InAsS4 [I-4]; r2SCAN+rVV10; hole mass in the lightest direction 0.91 mₑ; hole mass in the heaviest direction 1.43 mₑ; distance from the holes' edge to the other spin's 0.00 eV; holes' distance to the next band at their edge 0.46 eV
RbNd2CuS4 [Cmcm]; r2SCAN+rVV10; hole mass in the lightest direction 0.77 mₑ; hole mass in the heaviest direction 6.60 mₑ; distance from the holes' edge to the other spin's 0.00 eV; holes' distance to the next band at their edge 0.06 eV
ZnCN2 [I-42d]; r2SCAN+rVV10; hole mass in the lightest direction 1.03 mₑ; hole mass in the heaviest direction 4.69 mₑ; distance from the holes' edge to the other spin's 0.00 eV; holes' distance to the next band at their edge 0.10 eV
LiAsF6 [R-3]; r2SCAN+rVV10; hole mass in the lightest direction 22.12 mₑ; hole mass in the heaviest direction 22.6 mₑ; distance from the holes' edge to the other spin's 0.00 eV; holes' distance to the next band at their edge 0.18 eV